{"formula": "rhombohedral Pd3Ga2", "sg": "R-3m, #166", "xc": "DFT (r2SCAN)", "interband ε2 at 3 eV": 9.0, "interband ε2 at 5 eV": 7.5}
{"formula": "orthorhombic SrNiPaS3", "sg": "Cmcm, #63", "xc": "hybrid DFT (HSE06)", "calculated minimum direct energy gap [eV]": 0.65}
{"formula": "orthorhombic Pt2In2Ga", "sg": "Immm, #71", "xc": "DFT (r2SCAN)", "reflectivity at 450 nm [%]": 49, "reflectivity at 550 nm [%]": 54, "reflectivity at 633 nm [%]": 57, "reflectivity at 650 nm [%]": 57}
{"formula": "monoclinic La4FeCl5", "sg": "C2/m, #12", "xc": "r2SCAN+rVV10", "net magnetic moment μ [Bohr magnetons per atom]": 0.1}
{"formula": "monoclinic Sr3Ag2Al4", "sg": "C2/m, #12", "xc": "DFT (r2SCAN)", "volume-normalised absorption cross-section of a small spherical particle in water over 400–700 nm [μm²/μm³]": 24, "volume-normalised absorption cross-section of a small spherical particle in water over 700–1350 nm [μm²/μm³]": 6.1}
{"formula": "trigonal Ta2W", "sg": "P-3m1, #164", "xc": "DFT (r2SCAN)", "unscreened Drude plasma energy [eV]": 6.83, "smallest principal Drude plasma energy ħω_p [eV]": 6.66, "ħω of the lowest plasmon [eV]": 23.43, "total solar absorptance of an opaque surface [%]": 36, "visible light transmittance of a 10 nm film [%]": 25, "spectral width of the indefinite-permittivity range [eV]": 0.00}
{"formula": "trigonal Sc3AgZn8", "sg": "P3m1, #156", "xc": "DFT (r2SCAN)", "elastic tensor component C11 [GPa]": 160, "elastic tensor component C12 [GPa]": 59.9, "elastic tensor component C13 [GPa]": 58.1, "elastic tensor component C33 [GPa]": 172, "elastic tensor component C44 [GPa]": 50.2, "elastic tensor component C14 [GPa]": 10.1}
{"formula": "triclinic C14H9Cu2N5S2", "sg": "P-1, #2", "xc": "r2SCAN+rVV10", "elastic tensor component C11 [GPa]": 59.9, "elastic tensor component C12 [GPa]": 20.9, "elastic tensor component C13 [GPa]": 30.6, "elastic tensor component C22 [GPa]": 26.4, "elastic tensor component C23 [GPa]": 16.8, "elastic tensor component C33 [GPa]": 51.4}
{"formula": "Ag4TeSe2", "sg": "P1", "xc": "r2SCAN shifted to the HSE06 gap", "n∞": 3.60, "high-frequency dielectric constant ε∞": 12.9, "index of refraction at 589 nm": 3.60, "long-wavelength birefringence": 1.160, "birefringence at 589 nm": 0.496, "direct-transition absorption onset at α = 1 × 10⁴ cm⁻¹ [eV]": 1.14}
{"formula": "rhombohedral Ba2NiIrZn6", "sg": "R-3m, #166", "xc": "DFT (r2SCAN)", "elastic tensor component C11 [GPa]": 102, "elastic tensor component C12 [GPa]": 32.3, "elastic tensor component C13 [GPa]": 52.6, "elastic tensor component C33 [GPa]": 87.8, "elastic tensor component C44 [GPa]": 45.1, "elastic tensor component C14 [GPa]": -28.0}
{"formula": "rhombohedral Co3Ga4", "sg": "R-3m, #166", "xc": "DFT (r2SCAN)", "elastic shear modulus [GPa]": 76.5, "modulus of elasticity in tension [GPa]": 195, "ν": 0.27, "calculated density [g/cm3]": 8.41, "bulk modulus of elasticity [GPa]": 142, "universal elastic anisotropy index": 0.28}
{"formula": "triclinic Li6Pb2O7", "sg": "P-1, #2", "xc": "r2SCAN shifted to the HSE06 gap", "589 nm refractive index for polarization 15° off the c-axis": 1.97, "refractive index for 589 nm light polarised at an angle of 24° to the a-axis": 2.04, "RI at 589 nm (vibration direction 26° from b)": 2.09}
{"formula": "rhombohedral MnSc6O12", "sg": "R-3, #148", "xc": "r2SCAN+U", "formation energy relative to the convex hull [meV atom⁻¹]": 111, "calculated density [g/cm3]": 4.12}
{"formula": "monoclinic Au6Ge2Bi", "sg": "C2/m, #12", "xc": "DFT (r2SCAN)", "interband ε2 at 0.5 eV": 96, "interband ε2 at 0.75 eV": 78, "interband ε2 at 1 eV": 64, "interband ε2 at 1.25 eV": 47, "interband ε2 at 1.5 eV": 37, "interband ε2 at 2 eV": 22}
{"formula": "triclinic RbAg2ZnF8", "sg": "P-1, #2", "xc": "DFT (r2SCAN)", "net magnetic moment μ [Bohr magnetons per atom]": 0.1}
{"formula": "orthorhombic Mg8Ga3Ge2", "sg": "Cmmm, #65", "xc": "DFT (r2SCAN)", "Ga 4s projected DOS at the Fermi level (states/eV per Ga atom)": 0.078, "Ga 4p projected DOS at the Fermi level (states/eV per Ga atom)": 0.52, "Ge 4s projected DOS at the Fermi level (states/eV per Ge atom)": 0.013, "Ge 4p projected DOS at the Fermi level (states/eV per Ge atom)": 0.18}
{"formula": "monoclinic BiAsN", "sg": "C2/m, #12", "xc": "r2SCAN+rVV10", "formation energy relative to the convex hull [meV atom⁻¹]": 137, "cohesive energy [eV/atom]": 3.38, "calculated density [g/cm3]": 5.86, "formation energy E_f calculated with spin–orbit coupling (SOC) [eV/atom]": 0.133}
{"formula": "TiV2Al4", "sg": "I4/mmm", "xc": "DFT (r2SCAN)", "enthalpy of formation [eV/atom]": -0.3}
{"formula": "orthorhombic La4Co2Ag", "sg": "Cmcm, #63", "xc": "DFT (r2SCAN)", "principal EFG component Vzz at the Co site [×10²¹ V/m²]": 7.10, "electric field gradient asymmetry η at the cobalt nucleus": 0.86, "Co quadrupolar coupling magnitude [MHz]": 72.1, "Co NQR frequency ν_NQR (highest line) [MHz]": 14.2, "principal EFG component Vzz at the Ag site [×10²¹ V/m²]": 3.26, "electric field gradient asymmetry η at the silver nucleus": 0.43}
{"formula": "LaAu3Al2", "sg": "Cmcm", "xc": "DFT (r2SCAN)", "interband ε2 averaged over 800–2500 nm": 34}
{"formula": "tetragonal TaCl4F", "sg": "I-4, #82", "xc": "r2SCAN+rVV10", "elastic tensor component C16 [GPa]": -2.0}
{"formula": "Tl3PrY2Se6", "sg": "C2/m", "xc": "r2SCAN+rVV10 shifted to the HSE06 gap", "refractive index along the b axis at 589 nm": 2.95, "refractive index along the a axis at 589 nm": 2.95, "n(589 nm, E ⊥ ab)": 3.05}
{"formula": "hexagonal SrMg3Ir2", "sg": "P6/mmm, #191", "xc": "DFT (r2SCAN)", "dip position in the reflection spectrum [nm]": 740, "R_min at the reflectivity dip [%]": 47}
{"formula": "LaPd2ZnAl", "sg": "I-4m2", "xc": "DFT (r2SCAN)", "interband ε2 at 3 eV": 9.1, "interband ε2 at 5 eV": 5.3}